Calculated properties

According to MACE-MPA-0+D3(BJ) (machine-learned potential), a two-dimensional crystal of BiSbSTe2 in No. 160 (1 layer thick) has an E_f of -0.20 eV atom⁻¹.
According to PBE+D3(BJ), a two-dimensional crystal of CdI2-type hafnium(IV) sulfide (1 layer thick) has a mean distance to the closest neighbouring atom of 2.547 angstrom, a thickness t measured between outermost atomic centres of 2.917 angstrom and a lattice parameter a of 3.616 angstrom.
According to PBEsol, neutral Fe on the Al site in full-Heusler AlFeCo2 (32-atom simulation cell) has an average nearest-neighbor outward relaxation at the defect site of -0.034 angstrom and a largest atomic shift in the host crystal of 0.034 angstrom.
At the PBEsol level, Mg3CdSeTeS2 in No. 25 shows an atomic volume of 26.4 Å^3/atom.